- tetragonal ordered Cd0.5Zn0.5Se0.25Te0.75 (space group #115): MACE-MPA-0 (machine-learned potential) bulk modulus B 42 GPa
- Be2Ge2P3Sb (space group C2): GGA-PBEsol bulk modulus B 79 GPa
- CsLuTe2 (space group P63/mmc): GGA-PBEsol bulk modulus B 30 GPa
- cubic Co3CuO (space group #221): PET-OMat-S (machine-learned potential) bulk modulus B 82 GPa
- Y5N (space group R-3m): r2SCAN meta-GGA bulk modulus B 54 GPa
- orthorhombic Ti4Si3O (space group #65): MACE-MPA-0 (machine-learned potential) bulk modulus B 124 GPa
- tetragonal Mn4FePtCo4 (space group #99): r2SCAN meta-GGA bulk modulus B 178 GPa
- rhombohedral LiLaTe2 (space group #166): GGA-PBEsol bulk modulus B 33 GPa